1. amorphous InGaZnO4, O atom (of a hydroxyl; neighbours In at 2.09 Å (which has 5 O), Zn at 2.09 Å (4 O), In at 2.27 Å (6 O); H at 1.001 Å; 1.0 Å from the defect) at interstitial H (charge +1; as a hydroxyl; nearest metals In at 2.4 Å, In at 2.7 Å, Zn at 2.8 Å, Ga at 2.8 Å and In at 2.9 Å): HSE06 ΔSCF on r2SCAN geometries (remark: a learned potential made the glass; without the cell's charged background, about 0.2 eV higher per unit of positive charge) core-level O 1s binding-energy shift (relative to its element's mean in the defect-free film) 1.45 eV
2. Hf(OtBu)4 adsorbed on bare TiN(100), coverage 0.56 per nm², intact: vdW-DF2 shortest bond from adsorbate Hf to surface N 2.03 Å
3. decomposition of surface-bound BH2F to surface-bound BHF and hydrogen adatom on Mo(111): r2SCAN+rVV10//rev-vdW-DF2 (remark: not checked against measurements) reaction energy (each species adsorbed separately) -0.21 eV
4. the reaction SiHOCH(CH3)2* → CH3CH(CH3)O* + SiH* on Si-terminated C54-TiSi2(111): RPBE//rev-vdW-DF2 activation barrier from the adsorbed reactant 0.98 eV